Calculated properties

RPBE run on epsilon-Ag3Sn in Pmmn, (001) surface finished: ΔE_CO* (RPBE) = -0.02 eV, ΔE_COOH* (RPBE) = 0.12 eV, CO adsorption energy minus COOH adsorption energy using the RPBE functional = -0.14 eV
RPBE run on Nb₅N₆ in P6₃/mcm, (101̄2) surface, slab: large finished: ΔE_CO* (RPBE) = -0.94 eV
RPBE run on Mg₂PdAu₅Zn₂Al₂ in P3̄m1, (011̄4) surface, slab: large finished: ΔE_CO* (RPBE) = -0.41 eV
RPBE run on BaPdPtIn₂ in P4/nmm (remark: −1.20 eV on another face) finished: ΔE_CO* (RPBE) = -0.96 eV
RPBE run on TaNbSnC in P6₃/mmc, (0001) surface, slab: large finished: ΔE_CO* (RPBE) = 0.00 eV
RPBE run on PbLu₆Bi₉Te₂₄ in Cm, (001) surface finished: ΔE_CO* (RPBE) = -0.01 eV
RPBE run on ScNiB3 in R-3m, (0001) surface finished: ΔE_CO* (RPBE) = -1.22 eV
RPBE run on RhPd₄Ga₂Al₄ in P3̄m1, (0001) surface, slab: large finished: ΔE_CO* (RPBE) = -0.26 eV
RPBE run on cupric telluride in P3m1, (0001) surface finished: ΔE_CO* (RPBE) = -0.13 eV, ΔE_COOH* (RPBE) = -0.15 eV, CO adsorption energy minus COOH adsorption energy using the RPBE functional = 0.01 eV
RPBE run on AgBi₂Te₄ in R3̄m, (0001) surface finished: ΔE_CO* (RPBE) = -0.01 eV, ΔE_COOH* (RPBE) = 0.40 eV, CO adsorption energy minus COOH adsorption energy using the RPBE functional = -0.41 eV
RPBE run on Rb₃Cr₇O₁₂ in C2/m, (001) surface finished: ΔE_CO* (RPBE) = -0.49 eV, ΔE_H₂O* (RPBE) = -0.88 eV, CO adsorption energy minus H₂O adsorption energy using the RPBE functional = 0.39 eV
RPBE run on Na3Sr2TaO6 in Fddd, (103) surface finished: ΔE_CO* (RPBE) = -0.93 eV, ΔE_H₂O* (RPBE) = -0.63 eV, CO adsorption energy minus H₂O adsorption energy using the RPBE functional = -0.30 eV
RPBE run on LaPdAsO in P4/nmm, (102) surface finished: ΔE_CO* (RPBE) = -0.14 eV
RPBE run on Ba₂PdGaSi₂ in Pmm2 finished: ΔE_CO* (RPBE) = -1.09 eV
RPBE run on KHf₂ZrC₂O₂ in R3̄m, (0001) surface, slab: large finished: ΔE_CO* (RPBE) = -0.25 eV
RPBE run on HfIr5Ga2 in I4/mmm, (001) surface finished: ΔE_CO* (RPBE) = -0.68 eV
RPBE run on Mg₂Ti₃O₂N₃ in I4/mmm, (001) surface, slab: large finished: ΔE_CO* (RPBE) = -0.33 eV
RPBE run on MgPtGa₂ in Cmcm, (112) surface, slab: large finished: ΔE_CO* (RPBE) = -1.02 eV
RPBE run on Ta9Au2 in R-3m, (0001) surface finished: ΔE_CO* (RPBE) = -2.06 eV
RPBE run on Zr₃Ir₂C₂ in R3̄m, (0001) surface, slab: large finished: ΔE_CO* (RPBE) = -1.43 eV
RPBE run on TmMo₆S₈ in R3̄, (112̄0) surface finished: ΔE_CO* (RPBE) = -1.00 eV
RPBE run on NbZn₂Al in P4₂/mmc, (112) surface finished: ΔE_CO* (RPBE) = -1.93 eV
RPBE run on Ru₃GaGe₂ in Cmmm, (010) surface finished: ΔE_CO* (RPBE) = -1.85 eV
RPBE run on CuZnTi₄N₃ in Cm, (001) surface finished: ΔE_CO* (RPBE) = -0.82 eV
RPBE run on Sn₂AsTe in P2/m, (001) surface finished: ΔE_CO* (RPBE) = -0.01 eV, ΔE_COOH* (RPBE) = 0.16 eV, CO adsorption energy minus COOH adsorption energy using the RPBE functional = -0.16 eV
RPBE run on Pb₃Er₈Bi₅Te₂₄ in Cm, (001) surface finished: ΔE_CO* (RPBE) = -0.01 eV, ΔE_COOH* (RPBE) = 0.11 eV, CO adsorption energy minus COOH adsorption energy using the RPBE functional = -0.13 eV
RPBE run on Hf₈Zr₈C₁₂F₉ in P3̄m1, (0001) surface, slab: large finished: ΔE_CO* (RPBE) = -0.02 eV
RPBE run on Nb₄N₅ in I4/m, (001) surface finished: ΔE_CO* (RPBE) = -0.67 eV
RPBE run on NbMo₂Si₆ in C222, (001) surface finished: ΔE_CO* (RPBE) = -1.66 eV
RPBE run on Pt2GaSi in P21/m, slab: large finished: ΔE_CO* (RPBE) = -0.46 eV
RPBE run on TbNb₄S₈ in P6₃/mmc, (0001) surface finished: ΔE_CO* (RPBE) = -0.57 eV
RPBE run on Ti₂Ir₂PtZn in C2/m, (112̄) surface finished: ΔE_CO* (RPBE) = -1.58 eV